Computed values

Task: estimate the HSE06 ΔSCF on r2SCAN+rVV10 geometries result for a surface Cu atom (bonded to 2 O, and to Cl of the adsorbate; level with the adsorbate-free surface's top heavy atom) beside reacted Si2Cl6 (split into Cl4Si2 (on Cu and O) and 2 × Cl (on Cu)) on bare Cu2O(111) (coverage 0.81 per nm²) (remark: its lab check passed, but had no case like this; another termination may be more stable; the surface is metastable, as it has a lower form; its calibration, in a metal, may not carry over; other products may be lower; less sure, as electrons probably drifted into a level that the hole pulls down; less sure for a transition metal in a compound).
Answer: Cu 2p3/2 BE (vs. E_vac of the adsorbate-free surface, one-point calibration to experiment) 937.31 eV

Q: What does r2SCAN ΔSCF on r2SCAN+rVV10 geometries give for a surface Cu atom (bonded to 8 Cu, and to Cl and Si of the adsorbate; 0.1 Å above the adsorbate-free surface's top heavy atom; one of 2 alike) beside reacted SiHCl3 (split into Cl2HSi (on Cu) and Cl (on Cu)) on Cu(100) (clean surface) (adsorbate coverage of 0.99 per nm²) (remark: its lab check passed, but had no case like this; other products may be lower)?
A: The Cu 2p3/2 core-level binding energy (CLBE, Fermi-level reference, aligned to one measured peak) is 932.66 eV, the Cu 2p3/2 relative binding energy (substrate line set to zero) is -0.15 eV, the Cu 2p3/2 BE shift from the substrate line (initial-state part only) is -0.38 eV and the final-state relaxation term in BE(Cu 2p3/2) − BE(substrate Cu 2p3/2) is 0.23 eV.